Calculated properties

HSE06 hybrid DFT gives a neutral Sb vacancy in La5Pb3Sb (P63/mcm) (36-atom cell, from the pure elements) (remark: doubtful: it includes the strain energy of another functional's geometry) a ΔE_f of 2.20 eV.
DFT (PBEsol) predicts that neutral Vac_W in cubic Ti₂WAl (#225) (supercell of 32 atoms) (remark: doubtful: the average over energy may be far from the value at the Fermi level itself, and can even change the other way) has a density of states within about 0.4 eV of the Fermi energy of 0.724 states/eV per atom.
HSE06 hybrid DFT gives rhombohedral InGa₂B₂Sb₅(11-20) surface (#160) (film thickness 6.1 Å) (remark: doubtful: it includes the strain energy of another functional's geometry) a surface energy of 0.30 J m-2.
r2SCAN+rVV10+SOC gives the (10-10) surface of Ti2GaC MAX phase (P63/mmc) (13.2 Å film) a density of states within about 0.2 eV of the Fermi energy of 0.496 states/eV per atom.
HSE06 hybrid DFT gives tetragonal InGaWO₆(100) surface (#113) (film thickness 9.4 Å) a calculated minimum direct band gap of 3.218 eV.
r2SCAN meta-GGA predicts that Ge_Ga (site 4 of 4) in rhombohedral Ga₄AlAsSb₄ (#160) (25% Ge-doped) has a cell length a of 4.358 Å, a cell parameter along the c axis of 51.92 Å, a ⟨d⟩ from the doped site to its 4 NNs of 2.670 Å and a ΔV_atom/V_atom of 2.523 %.
r2SCAN meta-GGA predicts that the (10-10) surface of Li4SrBi2 (R-3m) (6.9 Å film) (remark: doubtful) has an electron work function of 3.03 eV.
TM gives trigonal KRhTe₂(10-10) surface (#164) (film thickness 7.1 Å) (remark: doubtful: it includes the strain energy of another functional's geometry) a surface energy of 0.58 J m-2.